First-principles data

r2SCAN+rVV10 run on HfO2:Nb,N (P21/c monoclinic) with 6.25% cation-site Nb and 3.12% anion-site N, fully relaxed Hf30Nb2O62N2 supercell, one special quasi-random structure finished: mean Bader net atomic charge on niobium = 2.77 e, mean Bader net atomic charge on hafnium = 2.72 e, mean Bader net atomic charge on oxygen = -1.35 e, mean Bader net atomic charge on nitrogen = -1.62 e